Calculated properties

When a nanosheet of Mo₃Se₅Te (space group Cm) (1-layer) is calculated with PET-OMAD-S+D3(BJ) (machine-learned potential), the ΔH_f is -0.45 eV per atom.

We ran DFT-PBEsol on RbMnTe2 (space group I-4m2) and found that its ΔH_f is -0.37 eV per atom.

When Hf₃S₄Se₂ (space group C2/m) is calculated with PBE+D3(BJ), the ΔH_f is -1.57 eV per atom.

When orthorhombic NiGe is calculated with SevenNet-0 (machine-learned potential), the ΔH_f is -0.31 eV per atom.

When Cd₂ZnMgF₈ (space group Immm) is calculated with DFT-PBEsol, the ΔH_f is -2.52 eV per atom.

We ran PET-OMAD-S (machine-learned potential) on Mo₂NbTaTi₂Si₁₂ (space group C2) and found that its ΔH_f is -0.62 eV per atom.

When E-phase NiTiSi is calculated with DFT-PBE (remark: doubtful: it includes the strain energy of another functional's geometry), the ΔH_f is -0.85 eV per atom.

We ran SevenNet-l3i5 (machine-learned potential) on GaIn₅PSbAs₄ (space group Cm) and found that its ΔH_f is -0.22 eV per atom.